DFT results

crystal & symmetry & case & method & remark & result \\
\hline
BiScSb$_2$Se$_6$ & Cm & 2D form, 2 layers & LDA & - & mean electron effective mass 0.20 electron masses \\
Al$_2$Ga$_3$PAs$_4$ & P1 & neutral V$_\text{Al}$ center (next to 4 As), 30-atom cell & r²SCAN & doubtful: the moment doesn't fit the electron count, so bands are partly filled on this k-mesh & net spin moment of the cell 1.158 μB; largest spin moment on one atom 0.176 μB \\
Ba$_4$AsSe$_2$Cl & P2/m & Si$_\text{As}$ center, 1 in 4 & PBEsol & doubtful: the moment doesn't fit the electron count, so bands are partly filled on this k-mesh & calculated gap between filled and empty levels 0.000 eV \\
NiTiSc & P-62m & (10-10) surface plane, 3.6 Å film & PBEsol & - & surface energy 2.03 J/m² \\
PbSe$_2$ & Pa-3 & Cl$_\text{Se}$ center, 1 in 16 & r²SCAN & - & lattice constant a 7.211 Å; mean distance from the doped site to its nearest neighbour 2.891 Å; change in volume per atom -0.790 % \\
Cd4HgSeTe4 & Cm & - & Stillinger-Weber (force field) & - & shear modulus (Hill average) 20.22 GPa; Young's modulus (Hill average) 52.70 GPa; Poisson's ratio (Hill average) 0.303; longitudinal speed of sound in a polycrystal 3.366 km/s; transverse speed of sound in a polycrystal 1.790 km/s; elastic Debye temperature 186.4 K \\
Hg$_4$CdTe$_5$ & Imm2 & (100) surface plane, 9.2 Å film & r²SCAN & - & electron affinity 4.12 eV \\
AgIn6Au5Sn3 & P1 & - & optB88-vdW & - & density of states within about 0.4 eV of the Fermi level 0.351 states/eV per atom \\
V$_2$HfSrO$_8$ & P-1 & neutral Vac$_\text{V}$ center, 36-atom cell & PBEsol & - & net spin moment of the cell 1 μB; largest spin moment on one atom 0.300 μB \\
YSi$_2$ & P6/mmm & Re$_\text{Y}$ center, 25% Re & HSE06 & - & density of states within about 0.4 eV of the Fermi level 0.298 states/eV per atom \\
Ti$_2$HfC$_2$N & I4mm & - & LDA & - & density of states within about 0.2 eV of the Fermi level 0.270 states/eV per atom \\
LaNi8P2 & C2/m & - & r²SCAN & - & density of states within about 0.4 eV of the Fermi level 0.732 states/eV per atom \\
Pt$_5$PdFe$_2$ & I4/mmm & - & PBEsol & not the ground state & density of states within about 0.4 eV of the Fermi level 1.109 states/eV per atom; spin polarisation near the Fermi level -40.87 %; largest spin moment on one atom 3.189 μB; magnetocrystalline anisotropy (positive for an easy axis) 0.390 meV/atom; magnetocrystalline anisotropy per volume (positive for an easy axis) 4.381 MJ/m³; orbital moment of the most magnetic element 0.079 μB \\
FeRhNi2 & I4/mmm & (100) surface, 3.6 Å film & PBEsol+DMFT & - & largest lasting moment of a d shell in the paramagnet 2.846 μB; largest instantaneous moment of a d shell 2.978 μB \\
BiCuCa & P4/nmm & - & LDA & - & formation energy -0.50 eV per atom \\
SnZn$_3$Au$_4$Ca$_2$ & P-4m2 & neutral Ca$_\text{Zn}$ center (5-fold site), 30-atom cell & LDA & - & density of states within about 0.4 eV of the Fermi level 0.388 states/eV per atom \\